[ωB97M-V//ωB97X-D3(BJ)] gaseous AsHBr⁻, anion of: bromohydridoarsenic: spin multiplicity of the ground state = 1
[r2SCAN meta-GGA] Si, N-Sn pair (N_Si–Sn_Si), charge +1, C3v symmetry, atom: the defect's N, with 3 Si and 1 Sn as neighbours (remark: may depend on the cell's size and k-points): on-site IFC along the stiffest principal axis (rest of the lattice fixed) = 11.3 eV/Å², second-largest eigenvalue of the single-atom Hessian (all other atoms frozen) = 11.1 eV/Å², on-site force constant along the softest direction (all other atoms fixed) = 8.04 eV/Å²
[r2SCAN+rVV10//rev-vdW-DF2] *MoOCl4 → *MoCl4 + *O on C2H5*-precovered Mo(110), 3.6 C2H5* nm⁻², 1.12 nm² cell (remark: the same calculation in rev-vdW-DF2 missed its lab check on clean surfaces' barriers; the layer rearranges into a higher form than its reference, and a lower one may exist; an adsorbed state may be short-lived; it may split as it lands; the barrier may be too high, as the path starts above the reactants' lowest state): reaction barrier measured from the adsorbed reactant = 0.43 eV
[r2SCAN meta-GGA] amorphous indium gallium zinc oxide with an atomic ratio of In:Ga:Zn = 1:2:1, Ga atom (bonded to 4 O; 3.41 Å from the defect) at an O vacancy (charge +2; the missing O was bonded to 3 Ga; nearest metals Ga at 2.5 Å, Ga at 2.7 Å, Ga at 3.3 Å, Zn at 3.3 Å and Zn at 3.4 Å) (remark: not checked against measurements; a learned potential made the glass; includes a lasting rearrangement of the glass; without the cell's charged background, about 0.2 eV higher per unit of positive charge; with the core hole its sign may differ): Ga 1s BE shift (initial state only) vs. mean Ga BE of the defect-free film = 0.07 eV, Ga 1s binding energy shift in the initial-state approximation, relative to the same atom without the defect = 0.34 eV
[HSE06 on r2SCAN geometries] a-InGaZnO4 at a low density of 5.53 g/cm³, Zn atom (neighbours O at 1.87, 2.02, 2.08 and 2.20 Å; H at 1.69 Å; nearest metal In at 2.90 Å; 1.69 Å from the defect) at interstitial H (charge 0; as H on metal; nearest metals Zn at 1.7 Å, In at 2.4 Å, Zn at 2.7 Å, Zn at 3.0 Å and Zn at 3.8 Å) (remark: a learned potential made the glass; the structure isn't a minimum in HSE06; the isotropic part lacks core polarization; this form is never the stable one in HSE06): isotropic ⁶⁷Zn hyperfine coupling constant = -61.0 MHz, zinc-67 principal hyperfine parameter A of smallest magnitude = -35.9 MHz, zinc-67 principal hyperfine parameter A of intermediate magnitude = -65.5 MHz, principal ⁶⁷Zn HFCC (largest in magnitude) = -81.5 MHz
[RPBE//r2SCAN+rVV10] β-Si3N4(0001) with 6.0 OH and 6.0 NH per nm², etch step (*N)2(*NH)SiF + HF(g) → (*N)(*NH)SiF2 + *NH (HF breaking the Si-N back bond (to *N)), 1.50 nm² cell (remark: r2SCAN+rVV10 missed its lab check on barriers; the saddle may be that of another motion; the surface is metastable, as it has a lower form): activation energy from the adsorbed state = 1.36 eV, TS energy relative to isolated reactants = 1.15 eV, Ea (reverse) = 0.22 eV
[B2GP-PLYP-D3(BJ)//ωB97X-D3(BJ)] gas-phase dissociative ionization e⁻ + MeCp → C5H4⁺ (SMILES [C]1C=CC=C1) + CH3 + 2 e⁻, parent molecule: methylcyclopentadienyl radical (remark: not checked against measurements): 0 K thermochemical limit for the reaction = 12.88 eV
[r2SCAN meta-GGA] N on O's site in a stack of amorphous SiO2 between W(110) electrodes with 1.8 more O per nm², 1.3 Å from the electrode's outer plane at interface 1, at a site bonded to 1 Si + 2 W, 8.8×10¹³ per cm² (remark: one site in one model; only its sign was checked against measurements): change in electron barrier height, ΔΦB,n (positive = higher EWF) = -0.01 eV
[TASK on r2SCAN geometries] β-phase Ga2O3 (C2/m) at a doping level of 1.6×10²¹ cm⁻³ (In substituting for 4.17% of the Ga atoms), periodic array of neutral dopants, site beside 6 O, at the undoped r2SCAN lattice, site symmetry m, no spin-orbit coupling (remark: not checked against measurements): CB group velocity divided by that of the pristine host, corrected for supercell folding and taken at the level one electron per impurity atom would reach = 1, spectral weight of the unfolded conduction band at the level corresponding to one electron per dopant = 99 %, site-projected CB weight on In (at the filling level for 1 electron/dopant) = 2.6 %, percentage contribution of the replaced atom to the undoped conduction band, at the level it would fill to if each dopant gave one electron = 2.1 %
[r2SCAN+rVV10] (101)-oriented α-cristobalite SiO2 with a single-silanol surface concentration of 4.9 × 10¹⁴ cm⁻², C atom (in C8H26N4Zr; bonded to 3 H and N; one of 8 alike) of reacted Zr(NMe2)4 (turned into C8H26N4Zr (with H2 from the slab, on O)), coverage 0.61 per nm² (remark: other products may be lower): min. C-H bond distance = 1.09 angstrom, max. C-H bond distance = 1.10 angstrom, internuclear distance of the carbon-nitrogen bond = 1.45 angstrom, perpendicular height above the outermost heavy atom of the adsorbate-free substrate = 2.8 angstrom
[harmonic transition-state theory on RPBE//rev-vdW-DF2] reaction AlH2* + CuCl* → AlH2Cl* + Cu* on Cu(111) (remark: the saddle is only one stage's, and another may be higher; DFT didn't follow the whole path): log₁₀(k_−1/s⁻¹), reverse step, per site with θ = 1 for each reacting adsorbate, T = 300 °C = 8.6
[r2SCAN-D4//ωB97X-D3(BJ)] HfCl4 + N2H4 → Hf(NH2NH)Cl3 + HCl (gas-phase protonolysis) (remark: the same calculation in ωB97M-V missed its lab check on activation energies; the saddle lies below the separated products): enthalpy barrier at 298 K with respect to the free reactants on the singlet potential energy surface = 8.3 kJ mol⁻¹
[ωB97M-V//r2SCAN+rVV10] a-HfO2 with a surface OH coverage of 6.7 per nm², reaction C2H5O* + H2 → EtOH + H* at a full inhibitor layer of ethanol (bound by EtOH + OH* → C2H5O* + H2O; 5.9 per nm²), 1.19 nm² cell (remark: r2SCAN+rVV10 missed its lab check on layers' densities and losses; one patch of a glass that a learned potential made; the reference surface relaxed to a lower form): activation barrier from the adsorbed state = 1.30 eV, ETS relative to the separated reactants = 1.11 eV, final-state energy with products adsorbed, relative to reactants at infinite separation = 0.86 eV, E(separated products) − E(separated reactants) = 1.58 eV, energy required to desorb the gaseous product = 0.72 eV
[RPBE on rescaled r2SCAN geometries] intermetallic CuAl2 (I4/mcm), one H atom captured by the Cu monovacancy, H next to 2 Al (remark: not checked against measurements; a site further from the vacancy may bind it more): binding energy Eb between the vacancy and the H interstitial (zero-point vibrations omitted, positive if binding is favourable) = -0.05 eV, H–vacancy binding energy (relative to interstitial H, positive for attraction, with r2SCAN ZPE correction) = -0.05 eV
[harmonic transition-state theory on rev-vdW-DF2] breakdown of CH3NCH already adsorbed on N/Ti-terminated TiN(100) into CH3N* and CH* (remark: this method missed its lab check on barriers): base-10 logarithm of the forward reaction rate constant in s⁻¹ at 200 °C = -4.2, base-10 logarithm of the forward reaction rate constant in s⁻¹ at 300 °C = -1.2, base-10 logarithm of the forward reaction rate constant in s⁻¹ at 400 °C = 0.9, log₁₀(k_−1/s⁻¹), reverse step, per site with θ = 1 for each reacting adsorbate, T = 300 °C = 7.9
[ωB97M-V//PBE0-D3(BJ)] gas-phase reaction TiCl3 → TiCl2 + Cl: ΔHr(T = 298 K) = 426.6 kJ mol⁻¹
[r2SCAN meta-GGA] amorphous indium gallium zinc oxide with an atomic ratio of In:Ga:Zn = 2:1:1, O atom (bonded to 2 In and 1 Ga at 1.81 to 2.16 Å), defect-free, quenched sample 6 (remark: such values missed their lab check; a learned potential made the glass): oxygen-17 quadrupolar coupling C_Q = 2.98 MHz, quadrupolar asymmetry parameter ηQ = 0.45
[scalar-relativistic r2SCAN] free pair of neutral sodium and rhenium atoms, lowest electronic state found: HOMO energy at 1.2 Å = -3.07 eV, HOMO energy at 1.3 Å = -3.01 eV, HOMO energy at 1.4 Å = -3.31 eV, HOMO energy at 1.5 Å = -3.57 eV, HOMO energy at 1.6 Å = -3.74 eV, HOMO energy at 1.8 Å = -3.42 eV
[DD-RSH-CAM] ordered Mg0.125Zn0.875Se (F-43m), La substitutional on Mg, an ordered alloy: d_min(La–Se), q = +1 = 2.78 angstrom, lanthanum displacement from the lattice site in the +1 charge state = 0.77 angstrom
[scalar-relativistic r2SCAN] free pair of neutral phosphorus and tin atoms, lowest electronic state found, classical scattering by the repulsive part of the potential, P striking Sn at rest, by laboratory energy (remark: not checked against measurements): elastic stopping cross section at 126 eV = 166 eV Å², elastic stopping cross section at 378 eV = 300 eV Å², elastic stopping cross section at 1261 eV = 526 eV Å², elastic stopping cross section at 3783 eV = 755 eV Å²
[HISS] a Si dangling bond (backed by one Ge, one O and one Si) with added Br near the interface of HfO2/SiO2 on Si0.75Ge0.25(001) strained to Si, 0.6 Å into the Si0.75Ge0.25 from interface 1, the upper (001) face of Si0.75Ge0.25 against SiO2 (remark: one site in one model; shallow levels aren't counted; a lower structure may be missing): stable charge from the valence band maximum to the conduction band minimum of Si0.75Ge0.25 = 0.00 e
[HSE06 hybrid DFT] alpha-Ga2O3 (R-3c), interstitial Zn (remark: a further charge may be stable; a lower state may be missing; this method missed its lab check): q_max (stable charge states) = 2 e, lowest thermodynamically stable charge state = 0.00 e
[ωB97M-V without VV10//ωB97X-D3(BJ)] gaseous Ir(chd), name: (1,3-cyclohexadiene)iridium: permanent dipole moment = 1.90 D
[r2SCAN+rVV10] HfF4(100), reaction Hf* + F* + C2H6(g) → Hf(C2H5)* + HF(g) at a top Hf atom (originally bonded to 6 F), 1.52 nm² cell (remark: not checked against measurements): reaction energy of the ligand's uptake = 2.18 eV